Computed values

Within DFT-r2SCAN, an O atom (bonded to 1 In, 1 Ga and 2 Zn at 1.84 to 2.29 Å) in amorphous In-Ga-Zn oxide (In:Ga:Zn = 3:2:1) (defect-free, quenched sample 5) (remark: such values missed their lab check; a learned potential made the glass) is found to have a C_Q (e²qQ/h) of ¹⁷O of 2.50 MHz and an asymmetry parameter of the nuclear quadrupole interaction of 0.50. Within r²SCAN+rVV10//rev-vdW-DF2, Si3H8* → SiH3SiHSiH3* + H* on a CoSi(100) slab (Co/Si-terminated) with a preadsorbed Cp coverage of 1.9 nm⁻² (1.56 nm² cell) (remark: the same calculation in rev-vdW-DF2 missed its lab check on clean surfaces' barriers; the slab's lower magnetic state isn't used; the clean surface's cell may differ in width; the clean surface's value is doubtful) is found to have a ΔE_a,app (covered − clean), with gas-phase reference states of 0.46 eV. Within DFT-HSE06, Sn_Si–S_O in alpha-quartz silica (net spin 0 μB at charge +2 and 1 μB at charge +1, in a metastable form at charge +1) (remark: it has rearranged away from the named sites; one charge is never the lowest (negative U)) is found to have a (2+/+) CTL above the VBM of 2.07 eV and a (2+/+) CTL below the CBM of 5.75 eV. Within RPBE, Mg at the Mo(110)/TaN(0001) coincidence interface with N-terminated WC-type TaN (one solute atom per 1.05 nm², matched at 15:14 surface cells, rotated by 0.4°, TaN strained by 1.4% and -0.7%) (remark: the same calculation in r2SCAN missed its lab check; an idealized interface, with no sites tried inside the TaN; the fracture surfaces are metastable) is found to have a Rice-Wang change in cleavage work per impurity atom (negative when embrittling), impurity left on the TaN side of the cleaved interface of -1.61 eV.